{"formula": "an extra Ir atom in amorphous Si2N2O", "case": "charge +3, Fermi level at mid-gap, mean over cells' lowest sites", "xc": "r2SCAN", "remark": "not checked against measurements; a learned potential made the glass; the guest binds to a flaw of the glass in some cells", "E_sol vs. bulk Ir [eV]": 8.79, "solution energy (atomic Ir reference) [eV]": 1.69}
{"formula": "WC", "sg": "P-6m2", "case": "Bi on C's site", "xc": "RPBE on r²SCAN geometries", "remark": "not checked against measurements", "defect formation energy of dissolved Bi, carbon chemical potential from diamond, Bi from its bulk [eV]": 11.49}
{"formula": "molybdenum mononitride", "sg": "Pnma, No. 62", "case": "Beᵢ", "xc": "PBEsol on r²SCAN geometries", "remark": "not checked against measurements; the perfect host can distort, which makes this less sure", "Be defect formation energy (reference: elemental bulk Be) [eV]": 2.00}
{"formula": "rhodium aluminide", "sg": "Pm3̄m, No. 221", "case": "Sb_Rh, rich limits set by the pure elements or spontaneous vacancies, ignoring other compounds", "xc": "r2SCAN", "remark": "not checked against measurements; may not be converged with the cell's size", "defect formation energy of dissolved Sb, Rh-rich chemical potentials, bulk Sb reference [eV]": 5.51, "defect formation energy of dissolved Sb, Al-rich chemical potentials, bulk Sb reference [eV]": 3.73}